formula, space group, functional, shear modulus [GPa], Young's modulus [GPa]
Zr3GaO, "Cmcm, orthorhombic", r2SCAN, 77, 199